With vdW-DF-cx, we obtain for Pd<sub>3</sub>Ni (100) (space group I4/mmm) (5.7 Å thick film) a computed E<sub>gap</sub> of 0.00 eV.

Calculations on the (11-20) surface of Y2SnC (space group P63/mmc) (9.0 Å film) with r2SCAN yield a work function of 2.97 eV.

Calculations on CaAuBi (space group F-43m) with r2SCAN yield a DOS within ~0.2 eV of E<sub>F</sub> of 0.101 states/eV per atom.

Calculations on Ba2RuO2Se2 (space group C2/m) with HSE06 yield a formation enthalpy of -1.82 eV per atom.

Calculations on Ba<sub>2</sub>Pt<sub>3</sub>AuGa<sub>4</sub> (space group P-4m2) with PBEsol yield a DOS within ~0.4 eV of E<sub>F</sub> of 0.545 states/eV per atom.

Calculations on Cd<sub>Sn</sub> in Zr<sub>5</sub>Sn<sub>3</sub>P (space group P6<sub>3</sub>/mcm) (1-in-12 replacement) with PBEsol yield an energy of substitution of 1.65 eV.

With PET-OMat-S+D3(BJ) (machine-learned potential), we obtain for BiSb<sub>5</sub>Se<sub>9</sub> (space group Cm) an atomic volume of 26.8 Å³/atom.

Calculations on W<sub>Pt</sub> in hexagonal PtSn (1-in-16 replacement) with LDA (remark: doubtful: it includes the strain energy of another functional's geometry) yield an energy of substitution of 3.25 eV.

With HSE06, we obtain for Mn<sub>Ti</sub> in TiTaCo<sub>3</sub>Cu (space group R3m) (1-in-4 replacement) a DOS within ~0.4 eV of E<sub>F</sub> of 0.496 states/eV per atom, an electron spin polarization in an energy window around E<sub>F</sub> of 3.97 %, a net spin magnetisation per cell of 16.43 Bohr magnetons and a largest on-site spin moment of 3.898 Bohr magnetons.

Calculations on the (001) surface of CaLa4Te5 (space group I4/mmm) (16.0 Å film) with PBEsol yield a surface energy σ of 0.46 J m⁻².

Calculations on B2 ScAg (110) (9.6 Å thick film) with PBEsol yield a surface energy σ of 1.28 J m⁻².

Calculations on elpasolite K<sub>2</sub>NaCrF<sub>6</sub> with HISS yield a total magnetic moment per atom of 0.30 μB/atom.

Calculations on ordered Ta<sub>0.5</sub>Nb<sub>0.5</sub>W (110) (space group P4/mmm) (6.8 Å thick film) with HSE06 yield a DOS within ~0.2 eV of E<sub>F</sub> of 0.773 states/eV per atom.

Calculations on Y<sub>3</sub>GeTe<sub>2</sub> (100) (space group Immm) (6.3 Å thick film) with r2SCAN yield a nearest-neighbor distance averaged over all atoms of 2.926 Å, a height difference between the highest and lowest nuclei in the film of 4.510 Å and a separation of the closest pair of atoms of 2.771 Å.

Calculations on the (11-20) surface of SrPtAl2 (space group R-3m) (10.8 Å film) with PBEsol (remark: doubtful) yield a DOS within ~0.2 eV of E<sub>F</sub> of 0.736 states/eV per atom.

With r2SCAN, we obtain for K<sub>4</sub>NiO<sub>4</sub> (space group C2/m) a largest on-site spin moment of 0.964 Bohr magnetons.

With PBEsol, we obtain for RuCo<sub>2</sub>Ni<sub>2</sub>Al<sub>5</sub> (010) (space group Amm2) (4.0 Å thick film) a total magnetic moment per atom of 0.22 μB/atom.

With HISS, we obtain for the (100) surface of NiAu2In (space group I4/mmm) (6.1 Å film) a DOS within ~0.2 eV of E<sub>F</sub> of 0.294 states/eV per atom.

Calculations on CdHg5Te6 (space group P31m) with PET-OMAD-S (machine-learned potential) yield a bulk modulus K of 38 GPa.

With HISS, we obtain for Ba<sub>2</sub>SrAu<sub>6</sub> (10-10) (space group P6/mmm) (14.3 Å thick film) a DOS within ~0.2 eV of E<sub>F</sub> of 0.218 states/eV per atom.

Calculations on the (001) surface of KInGe2O6 (space group C2/c) (8.2 Å film) with LDA yield a conduction band minimum below the vacuum level of 5.19 eV.

Calculations on the (100) surface of Zr2AuGe2 (space group P4/mbm) (6.8 Å film) with HSE06 (remark: doubtful: it includes the strain energy of another functional's geometry) yield a surface energy σ of 1.70 J m⁻².

With HSE06, we obtain for the (001) surface of MnCoGe (space group Pnma) (7.0 Å film) a total magnetic moment per atom of 1.74 μB/atom.

With r2SCAN+rVV10, we obtain for CdSnAsP (space group I212121) a DOS within ~0.4 eV of E<sub>F</sub> of 0.063 states/eV per atom.

With r2SCAN+D3(BJ), we obtain for InAl<sub>3</sub>PAs<sub>3</sub> (11-20) (space group P3m1) (6.1 Å thick film) (remark: doubtful: it includes the strain energy of another functional's geometry) a surface energy σ of 0.88 J m⁻².

With LDA, we obtain for antiferroelectric NaCN (001) (4.9 Å thick film) a conduction band minimum below the vacuum level of 2.27 eV.

Calculations on Sc substituting for Ca in CaCuO2 (space group P4/mmm) (1 in 8) with r2SCAN yield a unit-cell parameter a of 3.838 Å, a c of 3.120 Å, a mean distance between the dopant and its 8 nearest neighbours of 2.319 Å and a volume change per atom of -1.186 %.

Calculations on Ge<sub>Ga</sub> in CuCd<sub>2</sub>GaS<sub>4</sub> (space group Cm) (1-in-4 replacement) with r2SCAN yield an energy of substitution of 1.75 eV.

With PBEsol, we obtain for Mn<sub>2</sub>AlSi (space group P4/mmm) a DOS within ~0.4 eV of E<sub>F</sub> of 0.912 states/eV per atom, an electron spin polarization in an energy window around E<sub>F</sub> of -56.57 % and a largest on-site spin moment of 1.243 Bohr magnetons.

With MACE-MPA-0 (machine-learned potential), we obtain for Ge<sub>Ga</sub> in full-Heusler FeCo<sub>2</sub>Ga (1-in-8 replacement) an energy of substitution of 0.18 eV.

Calculations on ordered PbS<sub>0.2</sub>Te<sub>0.8</sub> (010) (space group C2/m) (6.7 Å thick film) with r2SCAN yield an ionization energy of 4.49 eV.

Calculations on La<sub>4</sub>Co<sub>2</sub>SiGe<sub>3</sub> (space group Cm) with PET-OMat-S (machine-learned potential) yield a v<sub>t</sub> (polycrystal) of 2.064 km s⁻¹ and a θ<sub>D</sub> from elastic constants of 241.8 K.